[rev-vdW-DF2] atomic H on CN-precovered Mo(110) (4.6 CN/nm²), lateral cell area: 1.75 nm²: shortest H–Mo bond length between adsorbate and surface = 1.89 Å